Computed values

2H-MoSe2 (space group P63/mmc) with N replacing 1% of the Se atoms (3.2×10²⁰ cm⁻³), bulk layered host at its undoped r2SCAN+rVV10 lattice constants, regularly spaced neutral dopants, without spin-orbit effects
functional: LAK on r2SCAN+rVV10 geometries
remark: not checked against measurements; its carriers are neither clearly free nor bound; the valence band edge is ill-defined
theoretical mean energy of the minority-spin impurity band in the gap (above the valence band edge): 0.18 eV
theoretical bottom of the minority-spin impurity band in the gap (above the valence band edge): 0.15 eV
theoretical top of the minority-spin impurity band in the gap (above the valence band edge): 0.22 eV
filling of the minority-spin impurity band in the gap: 4 %
share on N of the minority-spin impurity band in the gap: 11 %
share on N's neighbors of the minority-spin impurity band in the gap: 15 %

ZnSe:Cu (F-43m, [Cu] = 1.4×10²¹ cm⁻³, 6.25% of the Zn sublattice), without spin-orbit coupling, periodic arrangement of neutral dopant atoms, undoped bulk r2SCAN cell dimensions
functional: LAK on r2SCAN geometries
remark: not checked against measurements; its carriers are neither clearly free nor bound; the valence band edge is ill-defined
theoretical mean energy of the minority-spin impurity band in the gap (above the valence band edge): 0.15 eV
theoretical bottom of the minority-spin impurity band in the gap (above the valence band edge): -0.03 eV
theoretical top of the minority-spin impurity band in the gap (above the valence band edge): 0.38 eV
filling of the minority-spin impurity band in the gap: 55 %
share on Cu of the minority-spin impurity band in the gap: 46 %
share on Cu's neighbors of the minority-spin impurity band in the gap: 28 %